When vanadium niobium oxide (VNbO<sub>4</sub>) [No. 65] is calculated with SevenNet-0 (machine-learned potential), the atomic volume is 12 Å³ per atom.